Relaxed structures from a DFT study of interstitial O near the interface of amorphous Al2O3 on monolayer MoS2

They can include metastable forms and reference structures, such as a clean host or a free molecule. Learned potentials proposed many of the starting structures, and made any amorphous part.

A periodic cell (Al60H8Mo16O95S32), relaxed in r2SCAN+rVV10:
211
Lattice="12.6898 0 0 0 10.9897 0 0 0 19.6064" pbc="T T T"
S 7.347 0.647 1.491
S 4.185 0.658 1.502
S 10.541 0.655 1.52
S 2.618 3.445 1.529
S 5.768 3.432 1.502
S 8.949 3.396 1.508
S 12.131 3.406 1.506
S 1 6.17 1.549
S 4.202 6.163 1.521
S 2.588 8.88 1.548
S 5.795 8.876 1.54
S 1.017 0.657 1.578
S 7.386 6.154 1.561
S 8.981 8.888 1.591
S 12.064 8.886 1.613
S 10.527 6.208 1.745
Mo 7.34 2.474 3.049
Mo 1.044 2.498 3.078
Mo 4.195 2.497 3.064
Mo 10.541 2.485 3.07
Mo 8.912 5.149 3.138
Mo 5.775 5.244 3.092
Mo 12.167 5.171 3.131
Mo 2.613 5.266 3.085
Mo 0.997 7.989 3.132
Mo 4.2 7.974 3.09
Mo 7.374 7.992 3.131
Mo 2.62 10.734 3.082
Mo 5.767 10.731 3.066
Mo 8.924 10.766 3.08
Mo 12.129 10.757 3.108
Mo 10.516 8.087 3.273
S 1.051 0.682 4.645
S 4.197 0.668 4.625
S 7.323 0.675 4.627
S 10.528 0.682 4.641
S 8.898 3.296 4.65
S 12.175 3.329 4.635
S 2.629 3.433 4.624
S 5.769 3.398 4.627
S 2.62 8.895 4.636
S 7.362 6.144 4.675
S 1.026 6.151 4.679
S 4.197 6.154 4.656
S 5.762 8.915 4.653
S 8.865 9.04 4.696
S 12.183 9.013 4.706
S 10.542 5.541 4.91
O 10.47 7.084 5.162
H 2.246 10.098 6.567
H 8.596 6.604 6.802
H 9.4 1.718 7.175
H 3.535 1.811 7.306
O 2.558 2.111 7.349
O 11.628 3.043 7.372
O 2.59 10.38 7.425
O 11.953 6.106 7.704
O 8.812 6.43 7.731
O 10.837 8.689 7.697
O 12.655 0.143 7.83
O 5.025 1.525 7.769
O 9.769 1.182 7.885
O 1.058 8.395 7.86
O 6.949 4.05 8.012
O 4.149 4.268 8.107
Al 12.291 4.415 8.136
O 1.367 4.832 8.058
Al 1.656 0.79 8.206
Al 11.588 1.55 8.216
Al 10.529 7.085 8.197
Al 12.306 9.379 8.23
Al 1.08 6.642 8.298
O 3.034 7.058 8.302
Al 5.552 3.094 8.4
O 4.851 9.376 8.436
Al 2.484 3.533 8.473
Al 2.835 8.862 8.46
Al 7.43 5.57 8.61
O 5.917 6.622 8.586
Al 5.461 0.098 8.692
Al 4.258 5.897 8.762
O 7.129 0.563 9.124
O 0.796 2.251 9.176
Al 8.842 0.897 9.395
Al 5.835 8.213 9.379
O 2.664 0.583 9.651
O 11.874 4.353 9.872
O 10.409 6.735 9.905
O 11.203 1.431 9.977
O 0.56 6.809 10.009
O 12.337 9.397 10.015
O 5.551 2.875 10.195
O 2.912 3.236 10.162
O 7.203 8.835 10.246
O 2.484 9.132 10.234
O 9.674 10.533 10.164
O 7.906 5.682 10.317
O 5.162 0.034 10.503
O 3.997 5.645 10.523
Al 1.892 1.851 10.643
O 8.319 2.066 10.641
Al 12.06 2.811 10.708
Al 11.837 5.932 10.769
Al 11.54 10.772 10.822
Al 6.501 1.413 10.864
O 4.969 8.044 10.905
Al 0.898 8.347 10.911
Al 3.433 10.622 10.952
Al 4.284 3.931 11.11
Al 8.547 9.6 11.088
Al 9.235 6.651 11.324
O 0.5 0.392 11.388
Al 3.732 7.037 11.644
O 0.784 2.73 11.838
Al 7.137 5.102 11.788
Al 5.942 9.432 11.759
O 9.475 8.338 11.862
O 10.845 3.052 12.048
O 7.363 10.657 12.002
O 2.919 1.158 12.142
Al 9.135 2.62 12.071
O 10.543 5.745 12.117
O 2.075 7.429 12.152
O 5.617 4.451 12.289
O 0.184 5.197 12.259
O 12.361 7.906 12.315
O 4.221 9.837 12.427
O 10.956 10.331 12.504
O 6.171 1.771 12.632
O 3.171 3.872 12.645
O 8.007 3.811 12.695
O 8.036 6.293 12.745
Al 1.067 1.026 12.919
Al 10.868 8.613 13.044
Al 1.303 3.921 13.098
Al 11.245 4.456 13.11
Al 0.773 6.662 13.142
O 9.125 1.299 13.209
O 6.516 8.51 13.201
O 4.319 6.61 13.329
Al 7.385 0.738 13.627
Al 3.513 2.193 13.617
Al 10.623 0.547 13.715
Al 6.387 3.31 13.696
O 1.724 10.509 13.797
Al 3.461 10.308 13.881
Al 3.686 5.08 14.03
O 12.308 1.04 14.084
O 1.782 2.344 14.14
Al 8.405 5.233 14.116
O 1.86 5.368 14.155
Al 5.222 7.873 14.178
O 12.482 3.838 14.315
O 9.94 4.316 14.328
O 4.637 3.373 14.493
O 9.765 8.14 14.478
O 4.048 0.781 14.668
O 12.396 6.634 14.67
O 7.18 2.109 14.831
O 6.853 4.747 14.817
Al 7.795 8.629 14.765
O 7.254 10.395 14.811
O 3.969 8.975 14.939
O 12.012 9.232 14.895
Al 0.56 10.431 15.097
O 10.083 10.911 15.221
Al 0.206 2.316 15.39
O 6.335 7.724 15.514
Al 0.361 5.128 15.675
O 8.758 6.072 15.735
O 3.939 5.349 15.835
Al 10.428 6.616 15.773
Al 10.216 3.837 16.047
Al 0.153 7.86 15.992
Al 10.333 9.286 16.028
O 11.107 2.307 16.23
O 1.452 9.11 16.193
O 0.8 0.768 16.265
Al 4.725 3.815 16.262
Al 4.386 0.92 16.422
O 11.314 5.163 16.416
O 8.551 9.113 16.441
O 0.981 3.596 16.485
Al 3.186 9.003 16.514
Al 7.332 2.246 16.597
Al 7.398 5.005 16.607
O 1.268 6.489 16.631
Al 10.161 0.883 16.691
Al 7.374 10.501 16.653
O 3.659 2.495 16.835
O 8.644 3.626 16.791
O 11.203 7.841 16.775
O 6.043 0.808 16.895
O 6.215 3.579 17.062
Al 2.937 6.095 17.136
O 8.471 0.93 17.152
Al 5.877 7.566 17.206
O 3.316 10.666 17.209
O 3.941 7.623 17.339
O 10.886 10.47 17.481
Al 2.265 3.294 17.634
Al 1.652 0.232 17.685
O 6.627 6.139 17.699
O 6.248 9.283 17.694
H 11.638 10.312 18.079
O 2.904 4.767 18.231
H 5.72 9.734 18.361
O 1.797 1.817 18.552
O 0.672 10.22 18.686
H 0.895 9.344 19.005
H 1.396 1.819 19.435

A periodic cell (Al60H8Mo16O95S32), relaxed in r2SCAN+rVV10:
211
Lattice="12.6898 0 0 0 10.9897 0 0 0 19.6064" pbc="T T T"
S 6.956 1.133 1.441
S 5.38 3.852 1.433
S 3.783 6.61 1.426
S 6.948 6.628 1.443
S 0.587 1.095 1.536
S 3.791 1.096 1.45
S 10.146 1.139 1.497
S 2.19 3.84 1.473
S 8.566 3.884 1.478
S 11.743 3.881 1.521
S 0.589 6.582 1.505
S 2.195 9.319 1.503
S 11.682 9.342 1.515
S 5.366 9.357 1.456
S 8.529 9.377 1.461
S 10.165 6.603 1.672
Mo 2.213 0.185 3.026
Mo 5.374 0.204 3.006
Mo 8.517 0.228 3.013
Mo 3.798 2.932 3.004
Mo 6.963 2.955 3.011
Mo 2.237 5.683 3.008
Mo 5.353 5.691 2.984
Mo 3.798 8.42 3.018
Mo 6.943 8.454 3.019
Mo 11.713 0.18 3.067
Mo 0.638 2.917 3.064
Mo 10.146 2.97 3.066
Mo 8.449 5.702 3.059
Mo 0.593 8.416 3.064
Mo 10.069 8.529 3.091
Mo 11.811 5.639 3.163
S 0.64 1.081 4.614
S 3.805 1.108 4.564
S 6.938 1.139 4.573
S 10.111 1.122 4.593
S 11.787 3.769 4.619
S 2.246 3.853 4.585
S 5.37 3.86 4.558
S 8.531 3.874 4.606
S 0.754 6.591 4.612
S 3.805 6.592 4.57
S 6.846 6.614 4.586
S 2.209 9.334 4.559
S 11.707 9.346 4.636
S 5.362 9.369 4.574
S 8.466 9.456 4.612
S 9.615 6.902 4.815
O 10.947 6.136 5.055
H 2.382 9.961 6.592
H 8.728 6.539 6.871
H 9.524 1.324 7.083
H 3.645 1.677 7.315
O 11.817 2.873 7.345
O 2.673 1.981 7.363
O 2.726 10.24 7.456
O 10.977 8.495 7.672
O 5.149 1.385 7.79
O 12.094 5.944 7.759
O 8.938 6.283 7.786
O 0.099 10.975 7.84
O 9.916 0.995 7.898
O 1.187 8.245 7.88
O 7.076 3.908 8.04
O 4.287 4.133 8.127
Al 12.437 4.249 8.146
O 1.508 4.691 8.082
Al 1.783 0.648 8.23
Al 11.72 1.395 8.212
Al 10.667 6.908 8.238
Al 12.428 9.221 8.234
Al 1.203 6.494 8.331
O 3.165 6.92 8.337
Al 5.683 2.95 8.424
Al 2.633 3.402 8.484
Al 2.958 8.722 8.488
O 4.985 9.236 8.457
Al 7.557 5.424 8.646
O 6.048 6.481 8.614
Al 5.593 10.948 8.709
Al 4.39 5.76 8.791
O 7.265 0.42 9.138
O 0.91 2.094 9.211
Al 8.983 0.753 9.415
Al 5.963 8.074 9.402
O 2.794 0.449 9.674
O 12.001 4.189 9.883
O 10.543 6.589 9.945
O 11.304 1.282 9.972
O 0.688 6.664 10.042
O 12.448 9.248 10.022
O 5.68 2.733 10.219
O 3.042 3.101 10.175
O 9.796 10.377 10.19
O 7.327 8.692 10.277
O 2.601 9 10.258
O 8.034 5.538 10.351
O 4.128 5.504 10.549
O 5.293 10.884 10.522
Al 2.026 1.719 10.661
O 8.449 1.92 10.66
Al 12.191 2.642 10.714
Al 11.969 5.767 10.787
Al 11.65 10.622 10.834
Al 6.632 1.27 10.886
O 5.089 7.91 10.924
Al 1.016 8.209 10.932
Al 3.562 10.485 10.972
Al 4.415 3.79 11.131
Al 8.67 9.454 11.12
O 0.599 0.255 11.406
Al 9.365 6.503 11.357
Al 3.856 6.9 11.664
Al 7.261 4.964 11.819
Al 6.066 9.293 11.781
O 0.913 2.589 11.856
O 9.599 8.191 11.894
O 7.488 10.517 12.026
Al 9.261 2.478 12.09
O 10.977 2.894 12.063
O 10.671 5.59 12.141
O 3.039 1.017 12.161
O 2.202 7.294 12.173
O 5.741 4.312 12.317
O 0.314 5.057 12.276
O 12.489 7.777 12.342
O 4.346 9.701 12.449
O 11.073 10.189 12.525
O 6.296 1.63 12.653
O 3.299 3.73 12.662
O 8.132 3.668 12.715
O 8.165 6.151 12.777
Al 1.184 0.889 12.932
Al 1.431 3.783 13.114
Al 11.37 4.3 13.128
Al 10.994 8.473 13.069
O 9.246 1.16 13.231
Al 0.9 6.526 13.159
O 6.64 8.371 13.224
O 4.446 6.476 13.346
Al 3.635 2.054 13.639
Al 10.745 0.41 13.732
Al 7.509 0.597 13.65
Al 6.511 3.167 13.72
O 1.843 10.37 13.816
Al 3.58 10.17 13.9
Al 3.819 4.941 14.043
O 12.429 0.905 14.102
Al 8.534 5.084 14.141
O 1.905 2.208 14.157
O 1.99 5.228 14.172
Al 5.343 7.739 14.201
O 12.61 3.703 14.332
O 10.064 4.159 14.346
O 4.76 3.234 14.516
O 9.899 7.995 14.508
O 4.169 0.642 14.689
O 12.534 6.508 14.691
O 6.981 4.604 14.841
Al 7.919 8.491 14.788
O 7.378 10.255 14.836
O 7.302 1.968 14.855
O 12.139 9.104 14.927
O 4.085 8.839 14.963
Al 0.682 10.307 15.118
O 10.205 10.777 15.24
Al 0.331 2.189 15.405
O 6.459 7.59 15.537
Al 0.491 5.002 15.688
O 4.081 5.226 15.841
O 8.889 5.925 15.759
Al 10.55 6.491 15.798
Al 0.281 7.732 16.014
Al 10.342 3.706 16.07
Al 10.462 9.158 16.059
O 1.571 8.992 16.245
O 0.932 0.651 16.272
O 11.234 2.176 16.254
Al 4.85 3.686 16.286
Al 4.513 0.786 16.441
O 11.442 5.035 16.427
O 1.108 3.474 16.502
Al 3.31 8.878 16.543
O 8.678 8.974 16.463
Al 7.453 2.106 16.621
Al 7.525 4.863 16.629
O 1.404 6.361 16.649
Al 10.279 0.756 16.706
Al 7.499 10.361 16.679
O 3.785 2.36 16.85
O 8.77 3.485 16.816
O 11.334 7.71 16.803
O 6.166 0.666 16.918
O 6.338 3.44 17.087
Al 3.077 5.971 17.14
O 8.591 0.793 17.174
Al 6.006 7.43 17.228
O 3.438 10.541 17.239
O 4.073 7.497 17.358
O 10.995 10.347 17.509
Al 2.398 3.171 17.642
Al 1.779 0.129 17.697
O 6.753 6 17.718
O 6.383 9.14 17.729
H 11.781 10.233 18.079
O 3.071 4.635 18.225
H 5.858 9.583 18.406
O 1.928 1.709 18.572
O 0.726 10.197 18.707
H 0.886 9.288 18.962
H 1.346 1.732 19.355

A periodic cell (Al60H8Mo16O95S32, charge -2), relaxed in r2SCAN+rVV10:
211
Lattice="12.6898 0 0 0 10.9897 0 0 0 19.6064" pbc="T T T"
S 3.796 1.476 1.508
S 6.974 1.463 1.502
S 10.136 1.451 1.493
S 5.391 4.229 1.492
S 8.557 4.217 1.477
S 11.764 4.23 1.487
S 0.616 6.958 1.525
S 3.808 6.965 1.502
S 6.983 6.962 1.516
S 10.154 6.95 1.539
S 2.226 9.727 1.518
S 5.395 9.71 1.511
S 8.566 9.691 1.519
S 11.693 9.703 1.547
S 0.596 1.497 1.622
S 2.191 4.221 1.56
Mo 6.975 3.303 3.048
Mo 10.169 3.308 2.98
Mo 8.552 0.541 3.061
Mo 11.693 0.546 3.098
Mo 2.232 0.566 3.091
Mo 5.385 0.557 3.063
Mo 3.831 3.305 3.066
Mo 5.392 6.048 3.065
Mo 8.561 6.026 3.067
Mo 11.747 5.995 3.109
Mo 2.228 6.07 3.07
Mo 0.624 8.814 3.064
Mo 3.816 8.79 3.065
Mo 6.981 8.795 3.074
Mo 10.139 8.786 3.102
Mo 0.577 3.366 3.15
S 3.813 1.48 4.627
S 6.975 1.476 4.612
S 10.132 1.517 4.616
S 2.263 4.239 4.621
S 5.41 4.218 4.625
S 8.598 4.191 4.605
S 10.134 6.941 4.649
S 0.641 7.002 4.616
S 3.814 6.967 4.631
S 6.98 6.955 4.623
S 2.221 9.701 4.605
S 5.392 9.716 4.627
S 8.553 9.714 4.647
S 11.729 9.704 4.648
S 0.61 1.47 4.66
S 11.891 4.326 4.871
O 0.025 4.807 6.118
H 1.936 10.717 6.566
H 8.291 6.978 6.751
H 8.925 2.013 7.104
H 3.136 2.397 7.306
O 2.175 2.704 7.385
O 11.009 3.558 7.524
O 2.204 10.974 7.462
O 11.628 6.695 7.738
O 8.464 6.945 7.707
O 10.466 9.225 7.682
O 4.656 2.104 7.807
O 12.258 0.702 7.851
O 9.301 1.534 7.853
Al 11.995 4.935 7.898
O 0.693 8.964 7.907
O 6.597 4.61 8.031
O 3.809 4.843 8.136
Al 1.254 1.382 8.232
Al 11.058 2.009 8.169
Al 10.175 7.614 8.179
Al 11.926 9.929 8.231
O 1.066 5.447 8.266
O 2.692 7.663 8.348
Al 5.197 3.668 8.414
Al 0.696 7.207 8.357
Al 2.147 4.118 8.516
Al 2.443 9.447 8.482
O 4.475 9.957 8.458
Al 7.075 6.135 8.604
O 5.559 7.191 8.602
Al 5.063 0.672 8.716
Al 3.889 6.476 8.777
O 6.731 1.115 9.163
O 0.46 2.824 9.23
Al 8.443 1.418 9.414
Al 5.457 8.784 9.382
O 2.297 1.144 9.67
O 11.552 4.913 9.778
O 10.032 7.291 9.89
O 10.822 1.956 9.954
O 11.94 9.96 10.023
O 0.175 7.41 10.063
O 9.289 0.086 10.193
O 5.221 3.459 10.218
O 2.607 3.785 10.192
O 7.544 6.25 10.315
O 6.822 9.403 10.263
O 2.102 9.708 10.269
O 4.784 0.601 10.538
O 3.647 6.218 10.546
O 7.958 2.615 10.642
Al 11.746 3.369 10.581
Al 1.568 2.43 10.662
Al 11.472 6.434 10.689
Al 11.166 0.348 10.834
Al 6.135 1.982 10.875
O 4.593 8.623 10.912
Al 0.509 8.94 10.943
Al 3.054 0.193 10.975
Al 3.95 4.51 11.127
Al 8.168 10.147 11.112
Al 8.889 7.2 11.31
O 0.123 0.926 11.417
Al 3.358 7.616 11.652
O 0.427 3.285 11.835
Al 6.79 5.661 11.785
Al 5.568 10.008 11.762
O 9.111 8.886 11.861
O 7 0.233 12.021
Al 8.806 3.182 12.047
O 10.513 3.61 11.984
O 10.203 6.295 12.089
O 2.563 1.724 12.16
O 1.71 7.998 12.177
O 5.27 5.028 12.313
O 12.523 5.76 12.258
O 12.015 8.529 12.379
O 3.852 10.395 12.45
O 10.571 10.9 12.521
O 5.811 2.34 12.645
O 2.821 4.447 12.66
O 7.664 4.367 12.677
O 7.697 6.848 12.739
Al 0.696 1.599 12.922
Al 10.487 9.184 13.036
Al 0.946 4.485 13.091
Al 10.908 4.993 13.07
Al 0.395 7.235 13.144
O 8.778 1.878 13.21
O 6.164 9.079 13.198
O 3.96 7.192 13.336
Al 7.038 1.31 13.631
Al 3.158 2.767 13.633
Al 10.268 1.119 13.734
Al 6.035 3.88 13.706
O 1.37 0.098 13.808
Al 3.104 10.882 13.902
Al 3.328 5.658 14.033
O 11.95 1.614 14.098
O 1.427 2.914 14.147
Al 8.078 5.784 14.099
O 1.495 5.933 14.167
Al 4.871 8.453 14.183
O 12.131 4.397 14.312
O 9.604 4.852 14.302
O 4.285 3.949 14.51
O 9.409 8.727 14.476
O 3.698 1.357 14.678
O 12.026 7.207 14.69
O 6.835 2.679 14.833
O 6.524 5.316 14.805
Al 7.453 9.204 14.773
O 6.904 10.967 14.818
O 3.643 9.565 14.964
O 11.651 9.825 14.964
Al 0.231 -0.001 15.124
O 9.716 0.5 15.236
Al 12.55 2.882 15.398
O 5.992 8.302 15.514
Al 0.018 5.692 15.67
O 8.44 6.627 15.71
O 3.602 5.946 15.82
Al 10.11 7.174 15.761
Al 9.872 4.397 16.033
Al 12.495 8.433 16.026
Al 9.993 9.858 16.044
O 1.136 9.649 16.143
O 10.761 2.87 16.242
O 0.467 1.341 16.276
Al 4.354 4.403 16.288
Al 4.039 1.496 16.432
O 10.972 5.713 16.411
O 8.204 9.685 16.447
O 0.638 4.165 16.491
Al 2.848 9.588 16.538
Al 6.98 2.814 16.6
Al 7.059 5.57 16.588
O 0.916 7.048 16.64
Al 7.025 0.082 16.664
Al 9.812 1.451 16.712
O 3.303 3.065 16.837
O 8.297 4.19 16.775
O 10.844 8.395 16.789
O 5.697 1.382 16.893
O 5.864 4.154 17.047
Al 2.595 6.682 17.128
O 2.963 0.263 17.216
O 8.118 1.502 17.162
Al 5.534 8.135 17.207
O 3.603 8.197 17.34
O 10.53 0.046 17.496
Al 1.317 0.849 17.717
Al 1.919 3.874 17.652
O 6.291 6.705 17.673
O 5.898 9.847 17.698
H 11.301 10.875 18.076
O 2.622 5.334 18.19
H 5.495 10.228 18.488
O 1.467 2.416 18.582
O 0.316 10.746 18.569
H 0.498 10.312 19.404
H 1.071 2.397 19.479

A periodic cell (Al60H8Mo16O95S32, charge -2), relaxed in r2SCAN+rVV10:
211
Lattice="12.6898 0 0 0 10.9897 0 0 0 19.6064" pbc="T T T"
S 3.33 1.432 1.441
S 6.482 1.412 1.385
S 9.673 1.425 1.392
S 4.895 4.192 1.416
S 8.077 4.186 1.402
S 11.26 4.198 1.425
S 0.141 6.932 1.449
S 6.498 6.92 1.436
S 9.668 6.896 1.389
S 4.906 9.659 1.432
S 8.059 9.669 1.364
S 11.273 9.683 1.387
S 0.148 1.445 1.472
S 1.733 4.217 1.466
S 3.326 6.934 1.459
S 1.762 9.659 1.479
Mo 8.077 0.502 2.935
Mo 6.48 3.238 2.943
Mo 9.663 3.254 2.948
Mo 9.669 8.753 2.856
Mo 1.747 0.523 3.002
Mo 4.917 0.507 2.978
Mo 11.248 0.506 2.969
Mo 0.156 3.269 3.001
Mo 3.326 3.273 2.993
Mo 1.734 6.027 3.014
Mo 4.919 6.006 3
Mo 8.116 6.01 2.993
Mo 11.204 6.022 3.017
Mo 0.13 8.768 2.99
Mo 3.344 8.753 3.017
Mo 6.511 8.758 2.973
S 3.343 1.436 4.54
S 6.513 1.414 4.516
S 9.65 1.422 4.503
S 8.05 4.134 4.49
S 4.93 4.165 4.541
S 11.248 4.156 4.504
S 6.517 6.93 4.549
S 8.127 9.644 4.494
S 11.202 9.644 4.512
S 1.727 9.671 4.546
S 0.139 1.427 4.553
S 1.734 4.193 4.561
S 0.13 6.943 4.564
S 3.338 6.922 4.573
S 4.943 9.676 4.552
S 9.653 6.755 4.727
O 9.647 5.656 6.003
H 2 10.681 6.599
H 9.11 6.148 6.749
H 9.138 1.892 7.032
H 3.289 2.415 7.33
O 2.32 2.712 7.399
O 11.525 3.585 7.372
O 2.357 10.963 7.456
O 4.809 2.13 7.827
O 11.736 6.723 7.809
O 8.633 6.969 7.835
O 10.606 9.258 7.757
O 12.439 0.711 7.886
O 9.547 1.71 7.884
O 0.837 8.978 7.932
O 6.728 4.662 8.101
Al 12.052 5.013 8.133
O 1.142 5.427 8.102
Al 11.333 2.102 8.182
O 3.931 4.87 8.151
Al 1.429 1.379 8.254
Al 10.222 7.654 8.258
Al 12.072 9.942 8.278
Al 5.342 3.703 8.443
Al 0.829 7.226 8.358
O 2.823 7.654 8.367
Al 2.273 4.145 8.505
Al 2.603 9.45 8.501
O 4.633 9.983 8.483
Al 7.281 6.203 8.617
O 5.704 7.222 8.634
Al 5.256 0.698 8.724
Al 4.062 6.498 8.802
O 6.929 1.152 9.163
O 0.591 2.829 9.272
Al 8.65 1.488 9.427
Al 5.622 8.806 9.403
O 2.456 1.171 9.693
O 10.941 2.013 9.949
O 11.658 4.918 9.892
O 10.238 7.363 10.004
O 0.369 7.383 10.089
O 12.117 9.98 10.071
O 9.454 0.122 10.218
O 5.341 3.466 10.248
O 2.717 3.844 10.196
O 6.971 9.445 10.295
O 2.262 9.727 10.286
O 7.68 6.295 10.385
O 4.96 0.631 10.543
O 3.797 6.238 10.572
Al 1.718 2.461 10.682
O 8.116 2.649 10.677
Al 11.892 3.349 10.682
Al 11.298 0.369 10.846
Al 11.626 6.491 10.794
Al 6.298 2.008 10.897
O 4.746 8.647 10.934
Al 3.231 0.217 10.98
Al 0.676 8.932 10.96
Al 4.089 4.528 11.148
Al 8.325 10.181 11.133
O 0.225 1.016 11.423
Al 9.029 7.223 11.364
Al 3.516 7.637 11.674
Al 6.926 5.7 11.838
Al 5.732 10.027 11.779
O 0.595 3.328 11.878
O 9.238 8.918 11.919
O 7.155 0.26 12.046
Al 8.943 3.206 12.097
O 10.665 3.599 12.059
O 2.707 1.748 12.173
O 10.328 6.298 12.17
O 1.867 8.026 12.211
O 12.667 5.782 12.306
O 5.407 5.042 12.352
O 12.154 8.506 12.386
O 4.015 10.431 12.459
O 10.732 10.912 12.545
O 5.96 2.358 12.671
O 7.803 4.391 12.723
O 2.973 4.455 12.685
O 7.834 6.874 12.814
Al 0.84 1.631 12.94
Al 1.103 4.512 13.137
Al 11.047 5.001 13.133
Al 10.641 9.194 13.073
O 8.918 1.889 13.243
Al 0.561 7.25 13.188
O 6.313 9.1 13.221
O 4.115 7.205 13.357
Al 7.181 1.321 13.659
Al 3.305 2.779 13.656
Al 6.178 3.889 13.741
O 1.507 0.108 13.795
Al 10.412 1.133 13.752
Al 3.244 10.891 13.908
O 12.094 1.633 14.117
Al 3.499 5.665 14.056
Al 8.22 5.784 14.147
O 1.576 2.928 14.179
O 1.663 5.952 14.195
Al 5.025 8.465 14.201
O 12.284 4.417 14.357
O 9.74 4.839 14.357
O 4.426 3.95 14.549
O 9.562 8.715 14.518
O 3.832 1.36 14.698
O 12.195 7.217 14.726
Al 7.598 9.209 14.787
O 7.051 10.974 14.843
O 6.974 2.684 14.867
O 6.664 5.316 14.851
O 3.79 9.575 14.968
O 11.791 9.827 14.965
Al 0.37 0.005 15.115
O 9.865 0.509 15.256
Al 0.001 2.89 15.427
O 6.139 8.307 15.536
Al 0.156 5.704 15.719
O 3.755 5.952 15.847
O 8.58 6.619 15.766
Al 10.235 7.194 15.81
Al 10.008 4.407 16.088
Al 12.642 8.44 16.05
O 1.286 9.65 16.128
Al 10.133 9.87 16.069
O 0.609 1.337 16.277
O 10.904 2.879 16.282
Al 4.483 4.402 16.334
O 11.11 5.732 16.448
Al 4.176 1.489 16.451
O 0.773 4.171 16.532
Al 2.994 9.583 16.539
O 8.346 9.687 16.468
Al 7.113 2.812 16.634
Al 7.193 5.564 16.63
Al 7.166 0.08 16.689
Al 9.947 1.458 16.736
O 1.063 7.052 16.689
O 8.432 4.186 16.827
O 10.996 8.414 16.82
O 5.832 1.377 16.916
O 3.435 3.049 16.873
O 5.996 4.148 17.089
O 3.101 0.252 17.234
O 8.254 1.501 17.188
Al 2.746 6.679 17.154
Al 5.678 8.139 17.227
O 3.746 8.2 17.355
O 10.657 0.052 17.521
Al 1.448 0.824 17.713
Al 2.053 3.858 17.684
O 6.421 6.706 17.702
O 6.04 9.849 17.723
H 11.439 10.87 18.086
O 2.788 5.314 18.201
H 5.599 10.243 18.486
O 0.416 10.721 18.534
O 1.565 2.39 18.593
H 0.658 10.183 19.295
H 1.018 2.399 19.401
